Calculated properties

Formula & Space group & Case & Functional & Result \\
\hline
Mo$_{2}$CSi & Pmn2$_{1}$ & - & DFT (r2SCAN) & density of states within about 0.2 eV of the Fermi energy 0.542 states/eV per atom \\
CoLuSi & P4/nmm & - & HISS & density of states within about 0.2 eV of the Fermi energy 0.263 states/eV per atom; shear modulus (VRH average) 87.86 GPa; VRH-averaged elastic modulus E 211.3 GPa; C$_{11}$ 254.7 GPa; C$_{12}$ 54.86 GPa; C$_{13}$ 78.62 GPa \\
NbCo2Zn & Fm-3m & -1.2% biaxial strain in the (001) plane & optB88-vdW & density of states within about 0.2 eV of the Fermi energy 0.776 states/eV per atom; ⟨v$_{F}$⟩ 2.149 10⁵ m/s; spin polarisation near the Fermi level 37.47 %; largest atomic spin magnetic moment 0.444 Bohr magnetons \\
CuRhZrSc & F$\bar{4}$3m & pressure: 12 GPa & DFT (LDA) & density of states within about 0.2 eV of the Fermi energy 0.693 states/eV per atom; ⟨v$_{F}$⟩ 4.149 10⁵ m/s \\
ZnCuPdCa & R3m & - & vdW-DF & density of states within about 0.2 eV of the Fermi energy 0.397 states/eV per atom; ⟨v$_{F}$⟩ 8.099 10⁵ m/s \\
AlAuTi & P$\bar{6}$m2 & - & hybrid DFT (HSE06) & density of states within about 0.2 eV of the Fermi energy 0.435 states/eV per atom; ⟨v$_{F}$⟩ 5.539 10⁵ m/s \\
VHf$_{2}$Se$_{4}$Te$_{2}$ & P3m1 & - & MGGAC & density of states within about 0.2 eV of the Fermi energy 0.235 states/eV per atom; spin polarisation near the Fermi level 64.17 %; largest atomic spin magnetic moment 1.718 Bohr magnetons \\
NbMoSi4 & C2/m & at 4.5 GPa & MS0 & density of states within about 0.2 eV of the Fermi energy 0.265 states/eV per atom \\